formula; case; functional; remark; result
a 5-atom Ir cluster on α-cristobalite SiO2(101) with 4.9 F per nm²; lowest flat-lying form; r2SCAN+rVV10; "a lower flat form between the capping groups may have been missed; the program warned about an electronic state; the flat form may be barely stable, or a saddle; the flat form isn't level"; "shortest Ir-Ir distance within the cluster 2.32 Å; shortest distance to a surface F atom 2.64 Å; net Bader charge on the cluster 0.09 e; net Hirshfeld spin moment on the cluster 1.1 μB; adhesion energy against the free cluster frozen in this shape (positive if bound) 0.85 eV"
5-atom iridium nucleus on the clean TiC(100) surface; most stable flat-lying geometry; r2SCAN+rVV10; -; "shortest Ir-Ir distance within the cluster 2.44 Å; shortest distance to a surface C atom 1.92 Å; net Bader charge on the cluster -1.00 e; net Hirshfeld spin moment on the cluster 1.0 μB; adhesion energy against the free cluster frozen in this shape (positive if bound) 14.57 eV"
a 3-atom Ir cluster on Mo(110), with half a layer of O in threefold hollows (2×1); lowest form found, including any reaction with the surface; r2SCAN+rVV10; "may include a change of the surface itself; it reacts with the surface, and a lower structure may well be missing"; "shortest Ir-Ir distance within the cluster 2.71 Å; shortest distance to a surface Mo atom 2.42 Å; net Bader charge on the cluster -2.07 e; net Hirshfeld spin moment on the cluster 0.0 μB; adhesion energy against the free cluster frozen in this shape (positive if bound) 15.02 eV"
Ir_4 on α-Al2O3(0001) with 15.3 μ-OH per nm² (hydroxylated surface); most stable flat-lying geometry; r2SCAN+rVV10; the flat form isn't level; "shortest Ir-Ir distance within the cluster 2.36 Å; shortest distance to a surface O atom 2.11 Å; net Bader charge on the cluster -0.12 e; net Hirshfeld spin moment on the cluster 3.9 μB; adhesion energy against the free cluster frozen in this shape (positive if bound) 3.17 eV"
3-atom Ir cluster on chlorinated monoclinic HfO2(-111), with 2.3 terminal Cl and 6.9 bridging Cl per nm²; lowest-energy configuration found, surface reaction allowed; r2SCAN+rVV10; "an atom lies within the surface; it reacts with the surface, and a lower structure may well be missing"; "shortest Ir-Ir distance within the cluster 2.48 Å; shortest distance to a surface O atom 2.11 Å; net Bader charge on the cluster -0.19 e; net Hirshfeld spin moment on the cluster 0.8 μB; adhesion energy against the free cluster frozen in this shape (positive if bound) 8.28 eV"
4-atom Ir nanocluster on a single-layer 1T-PtSe2 nanosheet; most stable 3D or vertical isomer; r2SCAN+rVV10; -; "shortest Ir-Ir distance within the cluster 2.46 Å; shortest distance to a surface Se atom 2.40 Å; net Bader charge on the cluster 0.13 e; net Hirshfeld spin moment on the cluster 0.0 μB; adhesion energy against the free cluster frozen in this shape (positive if bound) 6.60 eV"
Ir_4/ML-MoTe2 (ML = monolayer); most stable 3D or vertical isomer; r2SCAN+rVV10; -; "shortest Ir-Ir distance within the cluster 2.42 Å; shortest distance to a surface Te atom 2.49 Å; net Bader charge on the cluster -1.31 e; net Hirshfeld spin moment on the cluster 1.6 μB; adhesion energy against the free cluster frozen in this shape (positive if bound) 8.38 eV"
Ir ad-cluster of 3 atoms on Ta(110); most stable 3D or vertical isomer; r2SCAN+rVV10; -; "shortest Ir-Ir distance within the cluster 2.39 Å; shortest distance to a surface Ta atom 2.43 Å; net Bader charge on the cluster -2.55 e; net Hirshfeld spin moment on the cluster 0.6 μB; adhesion energy against the free cluster frozen in this shape (positive if bound) 13.59 eV"
4-atom iridium nucleus on the clean ZrN(100) surface; most stable 3D or vertical isomer; r2SCAN+rVV10; -; "shortest Ir-Ir distance within the cluster 2.44 Å; shortest distance to a surface N atom 1.99 Å; net Bader charge on the cluster -2.34 e; net Hirshfeld spin moment on the cluster 0.0 μB; adhesion energy against the free cluster frozen in this shape (positive if bound) 14.60 eV"
Ir_5/ML-WS2 (ML = monolayer); most stable flat-lying geometry; r2SCAN+rVV10; -; "shortest Ir-Ir distance within the cluster 2.44 Å; shortest distance to a surface S atom 2.15 Å; net Bader charge on the cluster 0.20 e; net Hirshfeld spin moment on the cluster 4.4 μB; adhesion energy against the free cluster frozen in this shape (positive if bound) 4.85 eV"
2-atom Ir cluster on bare hexagonal La2O3(0001); lowest-energy configuration found, surface reaction allowed; r2SCAN+rVV10; "may include a change of the surface itself; it reacts with the surface, and a lower structure may well be missing"; "shortest Ir-Ir distance within the cluster 2.27 Å; shortest distance to a surface O atom 1.85 Å; net Bader charge on the cluster -0.33 e; net Hirshfeld spin moment on the cluster 0.0 μB; adhesion energy against the free cluster frozen in this shape (positive if bound) 4.29 eV"
adsorbed iridium cluster of 3 atoms on graphene; most stable 3D or vertical isomer; r2SCAN+rVV10; -; "shortest Ir-Ir distance within the cluster 2.32 Å; shortest distance to a surface C atom 2.32 Å; net Bader charge on the cluster 0.14 e; net Hirshfeld spin moment on the cluster 2.8 μB; adhesion energy against the free cluster frozen in this shape (positive if bound) 2.07 eV"
adsorbed Ir cluster of size n = 5 on Ir(111); most stable 3D or vertical isomer; r2SCAN+rVV10; the program warned about an electronic state; "shortest Ir-Ir distance within the cluster 2.50 Å; shortest distance to a surface Ir atom 2.51 Å; net Bader charge on the cluster 0.06 e; net Hirshfeld spin moment on the cluster 2.0 μB; adhesion energy against the free cluster frozen in this shape (positive if bound) 13.65 eV"
6-atom iridium nucleus on the clean GaN(10-10) surface; most stable flat-lying geometry; r2SCAN+rVV10; the flat form isn't level; "shortest Ir-Ir distance within the cluster 2.35 Å; shortest distance to a surface N atom 1.96 Å; net Bader charge on the cluster -0.08 e; net Hirshfeld spin moment on the cluster 2.0 μB; adhesion energy against the free cluster frozen in this shape (positive if bound) 11.47 eV"
4-atom Ir cluster on TiN(111), with a full layer of O in the places of the next N, and H on one O in three; most stable flat-lying geometry; r2SCAN+rVV10; "an idealized termination; the flat form isn't level"; "shortest Ir-Ir distance within the cluster 2.36 Å; shortest distance to a surface O atom 2.01 Å; net Bader charge on the cluster 0.31 e; net Hirshfeld spin moment on the cluster 5.2 μB; adhesion energy against the free cluster frozen in this shape (positive if bound) 3.31 eV"
a 2-atom Ir cluster on bare MgO(100); lowest heaped or upright form; r2SCAN+rVV10; -; "shortest Ir-Ir distance within the cluster 2.24 Å; shortest distance to a surface O atom 2.01 Å; net Bader charge on the cluster -0.30 e; net Hirshfeld spin moment on the cluster 3.7 μB; adhesion energy against the free cluster frozen in this shape (positive if bound) 2.48 eV"